Compound  Space group  Method  Result
HfZrMo4O16  C2/m  r2SCAN+D3(BJ)  mean bond length at the Zr site for 6-fold coordination 2.081 angstrom; mean bond length at the Hf site for 6-fold coordination 2.057 angstrom
Co4 Hf1 Si4 Zr2  Imm2, No. 44  r²SCAN  mean bond length at the Zr site for 6-fold coordination 2.736 angstrom
As5 P1 Y4 Zr2  Cm, No. 8  r²SCAN  mean bond length at the Zr site for 6-fold coordination 2.760 angstrom
C2 Hf1 N2 Ti1 Zr2  C2/m, No. 12  r²SCAN  mean bond length at the Zr site for 6-fold coordination 2.303 angstrom
Zr3Ti2C4N  Imm2  r²SCAN  mean bond length at the Zr site for 6-fold coordination 2.289 angstrom
Mo1 O5 Zr1  C2/c, No. 15  r²SCAN  mean bond length at the Zr site for 6-fold coordination 2.106 angstrom
Si2 Ti1 W1 Zr1  Cmmm, No. 65  r²SCAN  mean bond length at the Zr site for 6-fold coordination 2.724 angstrom
Ni4 Si4 Ti2 Zr1  Immm, No. 71  r²SCAN  mean bond length at the Zr site for 6-fold coordination 2.715 angstrom
Hf1 S5 Te1 Zr2  P1, No. 1  HSE06+D3  mean bond length at the Zr site for 6-fold coordination 2.613 angstrom
Hf3 N8 Nb2 V2 Zr1  P1, No. 1  r²SCAN  mean bond length at the Zr site for 6-fold coordination 2.239 angstrom
Hf1 S8 Sn2 Zr1  C2/m, No. 12  r²SCAN  mean bond length at the Zr site for 6-fold coordination 2.585 angstrom; mean bond length at the Hf site for 6-fold coordination 2.556 angstrom
ZrTaNb4W2S16  Amm2  r2SCAN+D3(BJ)  mean bond length at the Zr site for 6-fold coordination 2.529 angstrom